Computed values

According to an independent-particle absorption spectrum (r²SCAN, shifted to G0W0's gap), ordered Mg₀.₂Cd₀.₈Te (space group I-4) has a theoretical maximum solar cell efficiency for a film 30 nm thick of 4.62 %, a calculated absorption onset relative to the band gap of 0.02 eV, a birefringence at 589 nm of 0.001 and a refractive index at 589 nm of 2.78. At the an independent-particle absorption spectrum (r²SCAN+rVV10, shifted to HSE06's gap) level, AlInSeS₂ (space group Cmc2₁) shows a theoretical maximum solar cell efficiency for a film 30 nm thick of 2.0 %, a calculated absorption onset relative to the band gap of 0.24 eV, a birefringence at 589 nm of 0.068 and a refractive index at 589 nm of 2.62.